Calculated properties

compound; symmetry; system; theory; remark; result
Ga3AlMg4Ba4; I4mm, #107; +1.5% strain along the [110] axis, no transverse cell relaxation; PBEsol; -; "energy difference ΔE with respect to the unstrained lattice 0.904 meV atom⁻¹; σ (uniaxial, tension positive) 0.769 GPa"
Sn2RhNiLa; P4/nmm, #129; -3% (001) biaxial strain; r2SCAN; -; "energy difference ΔE with respect to the unstrained lattice 19.13 meV atom⁻¹; average in-plane stress (tensile positive) -4.944 GPa"
copper(III) fluoride; C2/m, #12; shear strain of +4.5% between the [010] and [001] directions; MACE-MPA-0+D3(BJ) (machine-learned potential); -; "energy difference ΔE with respect to the unstrained lattice 0.779 meV atom⁻¹; shearing stress (τ) 0.407 GPa"
Sr3Al3Si2SbO14; P321; +1.5% biaxial strain in the (0001) plane; PBEsol; -; "energy difference ΔE with respect to the unstrained lattice 2.707 meV atom⁻¹; average in-plane stress (tensile positive) 2.467 GPa"
Ir5Sc4Y; P4/mmm, #123; (001) plane strained biaxially by +2.4%, remaining dimensions unchanged; BEEF-vdW; doubtful: the k-mesh, or the interpolation on it, may be too coarse; "energy difference ΔE with respect to the unstrained lattice 20.61 meV atom⁻¹; average in-plane stress (tensile positive) 7.490 GPa"
4H-zinc sulfide; -; +2% strain along the [0001] axis, no transverse cell relaxation; Stillinger-Weber (force field); -; "energy difference ΔE with respect to the unstrained lattice 2.469 meV atom⁻¹; σ (uniaxial, tension positive) 1.967 GPa"
Zn3CdO4; P-4m2, #115; -2.25% (001) biaxial strain; LDA; -; "energy difference ΔE with respect to the unstrained lattice 3.081 meV atom⁻¹; average in-plane stress (tensile positive) -1.831 GPa"
Sn4Si9C; Cm, #8; uniaxial strain ∥ [001]: -0.8%; HSE06; -; "energy difference ΔE with respect to the unstrained lattice 0.732 meV atom⁻¹; σ (uniaxial, tension positive) -1.325 GPa"
orthorhombic Re2U; -; +3% (001) biaxial strain; MACE-MPA-0 (machine-learned potential); -; "energy difference ΔE with respect to the unstrained lattice 30.45 meV atom⁻¹; average in-plane stress (tensile positive) 8.723 GPa"
HgCu2SiO4; Pmn21, #31; uniaxial strain ∥ [010]: -2.25%; r2SCAN; -; "energy difference ΔE with respect to the unstrained lattice 1.401 meV atom⁻¹; σ (uniaxial, tension positive) -1.599 GPa"
AlIrTiCa; P4/nmm, #129; -1.5% (110) biaxial strain; LAK; -; "energy difference ΔE with respect to the unstrained lattice 5.335 meV atom⁻¹; average in-plane stress (tensile positive) -3.001 GPa"
HoSCl; Pmmn, #59; uniaxial strain ∥ [001]: -0.75%; SevenNet-0+D3(BJ) (machine-learned potential); -; "energy difference ΔE with respect to the unstrained lattice 0.114 meV atom⁻¹; σ (uniaxial, tension positive) -0.200 GPa"